Computed values

Ca$_{2}$TiO$_{4}$ (Pbam, orthorhombic)
functional: DFT (r2SCAN)
calculated minimum direct band gap: 3.104 eV

Zr$_{2}$Se (P6$_{3}$/mmc, hexagonal), +1% biaxial strain in the (11-20) plane
functional: DFT (r2SCAN)
density of states within about 0.2 eV of the Fermi energy: 0.514 states/eV per atom
strain energy: 2.958 meV atom⁻¹
mean in-plane stress σ$_{∥}$ (positive = tensile): 2.047 GPa

KTl$_{2}$AlF$_{6}$ (Fm-3m, cubic)
functional: hybrid DFT (HSE06)
mass density: 5.814 g/cc
mean nearest-neighbour distance: 2.154 Å
lattice parameter along the a axis: 8.762 Å
average distance from the K site to its 6 nearest neighbors: 2.562 Å

SrMgIn4Pd2 (Immm)
functional: DFT (PBEsol)
E$_{f}$: -0.53 eV per atom